First-principles data

1. amorphous oxide of In and Zn in the atomic ratio 1:5, In atom (bonded to 5 O at 2.04 to 2.60 Å), non-defective cell, melt-quench realization 1: r2SCAN meta-GGA (remark: such values missed their lab check, which had only other elements; a learned potential made the glass) ¹¹⁵In C_Q 284 MHz, quadrupole asymmetry parameter η 0.31